Simulation summary

Within r²SCAN+U, pyrochlore Hg₂Ni₂OF₆ is found to have a mean atoms-in-molecules (AIM) basin volume for Hg of 18.2 Å3, a mean atoms-in-molecules (AIM) basin volume for Ni of 8.6 Å3, a mean atoms-in-molecules (AIM) basin volume for O of 13.1 Å3 and a mean atoms-in-molecules (AIM) basin volume for F of 12.1 Å3.

Within r2SCAN, NbCoNi2 [Amm2] is found to have a mean atoms-in-molecules (AIM) basin volume for Nb of 12.3 Å3, a mean atoms-in-molecules (AIM) basin volume for Co of 11.8 Å3 and a mean atoms-in-molecules (AIM) basin volume for Ni of 11.9 Å3.